Simulation summary

At the r2SCAN+U level, Tl2PbCu(NO2)6 [Fmmm] shows a first-neighbor distance r(N–O) of 1.24 angstrom, a first-neighbor distance r(Cu–N) of 2.05 angstrom, a first-neighbor distance r(Pb–O) of 2.76 angstrom and a first-neighbor distance r(Tl–O) of 3.07 angstrom.

According to r2SCAN+U, CaNi2PaO6 [P21] has a first-neighbor distance r(Ni–O) of 1.85 angstrom, a first-neighbor distance r(Pa–O) of 2.10 angstrom and a first-neighbor distance r(Ca–O) of 2.21 angstrom.

According to r²SCAN, GaTi<sub>2</sub> [Cmcm, No. 63] has a first-neighbor distance r(Ti–Ga) of 2.71 angstrom.

At the r²SCAN level, La2Rh4InGa3 [P-4m2] shows a first-neighbor distance r(Rh–Ga) of 2.48 angstrom, a first-neighbor distance r(Rh–In) of 2.62 angstrom and a first-neighbor distance r(La–Rh) of 3.24 angstrom.

According to r²SCAN, V<sub>3</sub>Nb<sub>2</sub>P<sub>2</sub> [C2/m, No. 12] has a first-neighbor distance r(V–P) of 2.36 angstrom and a first-neighbor distance r(Nb–P) of 2.56 angstrom.

According to r²SCAN, Sc<sub>6</sub>C<sub>3</sub>Se<sub>2</sub> [C2/m, No. 12] has a first-neighbor distance r(Sc–C) of 2.28 angstrom and a first-neighbor distance r(Sc–Se) of 2.73 angstrom.

At the r2SCAN+U level, MnPO<sub>4</sub>F [P-1, No. 2] shows a first-neighbor distance r(P–O) of 1.53 angstrom, a first-neighbor distance r(Mn–O) of 1.85 angstrom and a first-neighbor distance r(Mn–F) of 1.88 angstrom.

At the r²SCAN level, GaZn<sub>5</sub>Mg<sub>6</sub> [Cmmm, No. 65] shows a first-neighbor distance r(Mg–Zn) of 2.81 angstrom and a first-neighbor distance r(Mg–Ga) of 2.84 angstrom.

According to r²SCAN, ScMgFe4 [F-43m] has a smallest iron–iron separation d<sub>min</sub> of 2.47 angstrom, a first-neighbor distance r(Sc–Fe) of 2.92 angstrom and a first-neighbor distance r(Mg–Fe) of 2.93 angstrom.

At the r²SCAN level, AmBa<sub>6</sub>Cl<sub>2</sub>F<sub>12</sub> [P-6, No. 174] shows a first-neighbor distance r(Am–F) of 2.42 angstrom, a first-neighbor distance r(Ba–F) of 2.59 angstrom and a first-neighbor distance r(Ba–Cl) of 3.32 angstrom.

At the r2SCAN+rVV10 level, La<sub>4</sub>Se<sub>2</sub>Cl<sub>3</sub> [P-3m1, No. 164] shows a first-neighbor distance r(La–Cl) of 2.95 angstrom and a first-neighbor distance r(La–Se) of 2.95 angstrom.

At the r2SCAN+rVV10 level, C<sub>8</sub>H<sub>7</sub>ClO<sub>2</sub>S [P2<sub>1</sub>/c, No. 14] shows a first-neighbor distance r(H–O) of 1.01 angstrom, a first-neighbor distance r(C–H) of 1.08 angstrom, a first-neighbor distance r(C–O) of 1.23 angstrom, a smallest carbon–carbon separation d<sub>min</sub> of 1.38 angstrom, a first-neighbor distance r(C–Cl) of 1.74 angstrom and a first-neighbor distance r(C–S) of 1.76 angstrom.